{"compound": "PtNbS3Se", "space_group": "P3m1", "method": "DFT-HSE06", "remark": "doubtful: it includes the strain energy of another functional's geometry", "formation enthalpy [eV per atom]": -0.72}
{"compound": "PdMoWV", "space_group": "I4mm", "method": "SOGGA", "remark": "doubtful: it includes the strain energy of another functional's geometry", "formation enthalpy [eV per atom]": -0.04}
{"compound": "Pb2SrSe3", "space_group": "Immm", "method": "PET-OMAD-S (machine-learned potential)", "formation enthalpy [eV per atom]": -1.04}
{"compound": "Al4SnRhSc", "space_group": "P4/mmm", "method": "DFT-r2SCAN", "formation enthalpy [eV per atom]": -0.61}
{"compound": "Na4Co7O16", "space_group": "P21", "method": "DFT-HSE06", "formation enthalpy [eV per atom]": -1.09}
{"compound": "NiCo2Fe3Mn6", "space_group": "Cm", "system": "Cm chemical order, 33% hetero-pairs", "method": "DFT-PBEsol", "formation enthalpy [eV per atom]": -0.03}
{"compound": "VMn2S4", "space_group": "C2/m", "method": "DFT-PBEsol", "formation enthalpy [eV per atom]": -0.80}
{"compound": "MgCa2O3", "space_group": "P-3m1", "method": "DFT (LDA)", "remark": "doubtful: it includes the strain energy of another functional's geometry", "formation enthalpy [eV per atom]": -3.16}
{"compound": "BiSn2Au4Sb", "space_group": "P2", "method": "rMS-RPBEl", "remark": "doubtful: it includes the strain energy of another functional's geometry", "formation enthalpy [eV per atom]": -0.11}
{"compound": "Mn3Co4Pt3", "space_group": "P3m1", "method": "DFT (LDA)", "remark": "doubtful: it includes the strain energy of another functional's geometry", "formation enthalpy [eV per atom]": 0.05}
{"compound": "Au2BeF4", "space_group": "I-42m", "method": "DFT-PBEsol", "formation enthalpy [eV per atom]": -1.45}
{"compound": "CrCo2CuO4", "space_group": "C2/m", "method": "DFT-PBEsol", "formation enthalpy [eV per atom]": -0.92}
{"compound": "Ni4CoFe", "space_group": "P21/m", "method": "DFT-r2SCAN", "formation enthalpy [eV per atom]": -0.05}
{"compound": "Ru3PuC", "space_group": "Pm-3m", "method": "MS-PBEl", "formation enthalpy [eV per atom]": -0.07}
{"compound": "SnHgCu2SSe3", "space_group": "Amm2", "method": "DFT (LDA)", "remark": "doubtful: it includes the strain energy of another functional's geometry", "formation enthalpy [eV per atom]": -0.22}
{"compound": "Y2PbC", "space_group": "P63/mmc", "method": "MS0", "formation enthalpy [eV per atom]": -0.62}
{"compound": "PbNiLi2O4", "space_group": "P2/m", "method": "DFT-PBEsol", "formation enthalpy [eV per atom]": -1.25}
{"compound": "FeBaSb2O6", "space_group": "R3", "method": "DFT-PBEsol", "formation enthalpy [eV per atom]": -1.63}
{"compound": "CdCu3O4", "space_group": "R-3m", "method": "DFT-PBEsol", "formation enthalpy [eV per atom]": -0.59}
{"compound": "SnAuSb", "space_group": "P-43m", "method": "PET-MAD-S 1.6 (machine-learned potential)", "formation enthalpy [eV per atom]": 0.04}
{"compound": "PbCd3S2Se2", "space_group": "R3m", "method": "LAK", "remark": "doubtful: it includes the strain energy of another functional's geometry", "formation enthalpy [eV per atom]": -0.77}
{"compound": "HgAgCa2As2", "space_group": "P-6m2", "method": "AM05", "remark": "doubtful: it includes the strain energy of another functional's geometry", "formation enthalpy [eV per atom]": -0.61}
{"compound": "Y6Sc2CN", "space_group": "P4/mmm", "method": "SevenNet-0 (machine-learned potential)", "formation enthalpy [eV per atom]": -0.44}
{"compound": "K2TeBr4I2", "space_group": "C2/m", "method": "DFT-HSE06", "formation enthalpy [eV per atom]": -1.05}
{"compound": "TaVGe", "space_group": "P-62m", "method": "PET-OMat-S (machine-learned potential)", "formation enthalpy [eV per atom]": -0.36}
{"compound": "SnAu5Sb", "space_group": "P4/mmm", "method": "SevenNet-0 (machine-learned potential)", "formation enthalpy [eV per atom]": -0.05}
{"compound": "Pt3Co2IrMo2", "space_group": "Pmm2", "method": "vdW-DF-C09", "remark": "doubtful: it includes the strain energy of another functional's geometry", "formation enthalpy [eV per atom]": -0.15}
{"compound": "AuIrS4", "space_group": "P2/m", "method": "DFT-r2SCAN", "formation enthalpy [eV per atom]": -0.35}
{"compound": "Sn4Au3Co", "space_group": "P-3m1", "method": "MACE-MPA-0 (machine-learned potential)", "formation enthalpy [eV per atom]": -0.14}
{"compound": "Zn3SiO2F6", "space_group": "P-3m1", "method": "DFT (LDA)", "remark": "doubtful: it includes the strain energy of another functional's geometry", "formation enthalpy [eV per atom]": -2.68}
{"compound": "CoIrV6", "space_group": "I4/mmm", "method": "MACE-MPA-0 (machine-learned potential)", "formation enthalpy [eV per atom]": -0.25}
{"compound": "AlGaSe3", "space_group": "Cmc21", "method": "PET-OMat-S+D3(BJ) (machine-learned potential)", "formation enthalpy [eV per atom]": -0.70}